First-principles data

According to transition-state theory on rev-vdW-DF2//r2SCAN+rVV10, the reaction Mo(cht)(CO)3 → C10H7MoO3* + H* (by C-H scission, on the surface's metal atoms; Mo(cht)(CO)3 = tricarbonyl(cycloheptatriene)molybdenum) at a full inhibitor layer of pyridine (bound by pyridine → C5H4N* + ½ H2; 4.5 per nm²) on bare TiN(100) (1.78 nm² cell, gas at 10 Pa) (remark: not checked against measurements; a higher saddle may lie on the way; other bonds change too; with estimated vibrations) has a log10 of the reverse rate constant in s⁻¹ (250 °C) of -2.3.
At the ωB97M-V//r2SCAN+rVV10 level, the reaction O-H* + ZnEt2 → O-ZnEt* + C2H6 (ZnEt2 = diethylzinc) at a full inhibitor layer of aniline (bound by aniline + OH* → C6H6N* + H2O; 4.2 per nm²), less one molecule per cell, on amorphous HfO₂ surface with an OH density of 6.7 nm⁻² (lateral cell area: 1.19 nm²) (remark: not checked against measurements; one patch of a glass that a learned potential made) shows a transition-state energy (relative to the separated reactants) of -0.19 eV, an activation barrier (from the adsorbed state) of 0.70 eV, a shift of the transition-state energy by the inhibitor (inhibited less uninhibited surface, each at its best site) of 0.08 eV, a reaction energy (from the separated reactants to the adsorbed products) of -1.88 eV and a reaction energy (from the separated reactants to the separated products) of -1.71 eV.
According to HSE06-D3(BJ)//r2SCAN+rVV10, the reaction [C8H18O3P]* + Mo(CO)6 → [C8H18O3P]Mo(CO)5* + CO at a full inhibitor layer of octylphosphonic acid (bound by OctPO3H2 + OH* → PC8H18O3* + H2O; 4.1 per nm²) on amorphous SiO₂ surface with an OH density of 4.1 nm⁻² (lateral cell area: 1.45 nm²) (remark: not checked against measurements; a higher saddle may lie on the way; one patch of a glass that a learned potential made; the slab has a lower form) has a transition-state energy (relative to the separated reactants) of 2.88 eV and an activation barrier (from the adsorbed state) of 3.41 eV.
According to transition-state theory on r2SCAN+rVV10, MoCl5 adsorbed on a full inhibitor layer of phenylphosphonic acid (bound by PhPO3H2 → PC6H6O3* + ½ H2; 2.0 per nm²) on bare W(110) (1.48 nm² cell, gas at 10 Pa) (remark: not checked against measurements; the adsorbed precursor is ionized, so this holds only at about one per cell; with estimated vibrations) has a log10 of the equilibrium fractional coverage by the intact molecule, ignoring reactions (400 °C) of 0.0.
According to transition-state theory on rev-vdW-DF2//r2SCAN+rVV10, the reaction Hf(MeCp)2Me(OMe) → C14H19HfO* + H* (by C-H scission; Hf(MeCp)2Me(OMe) = methoxo(methyl)bis(methylcyclopentadienyl)hafnium) on Ru(0001) surface with a full monolayer of hydrogen adsorbed at fcc sites (lateral cell area 1.01 nm², under 10 Pa of gas) (remark: this method missed its lab check on sticking probabilities; another reaction may be faster; assumes that the H is carried off; crowded by its periodic images) has a log10 of the net rate per site in s⁻¹, ignoring competing reactions (150 °C) of -11.4, a log10 of the net rate per site in s⁻¹, ignoring competing reactions (250 °C) of -9.6, a log10 of the net rate per site in s⁻¹, ignoring competing reactions (350 °C) of -8.4 and a log10 of the net rate per site in s⁻¹, ignoring competing reactions (450 °C) of -7.4.